Computed values

rigid-ion Morse (force field) predicts that ordered MgZr0.5Ti0.5O3 (#12) (remark: without LO-TO splitting) has a highest Γ-point phonon frequency of 884 cm⁻¹.